Computed values

We ran HSE06 on Al4PN3 (P-43m) (remark: doubtful: it includes the strain energy of another functional's geometry) and found that its ΔH_mix relative to AlP (F-43m) and AlN (F-43m) is 299.4 meV atom⁻¹.